First-principles data

Crystal & System & Theory & Remark & Mean energy of reaction per molecule [eV] & Reaction energy for re-adsorption of the most weakly bound molecule [eV] \\
\hline
β-Si3N4(0001) surface with OH and NH densities of 6.0 and 6.0 nm⁻², respectively & full inhibitor layer of trimethoxy(propyl)silane (bound by Si(nPr)(OMe)3 + H* → SiC5H13O2* + CH4O), lateral cell area 1.50 nm², 2.0 molecules per square nanometre & rev-vdW-DF2//r2SCAN+rVV10 & r2SCAN+rVV10 missed its lab check on layers' densities and losses; the slab has a lower form; this layer may not form & -0.70 & -0.90 \\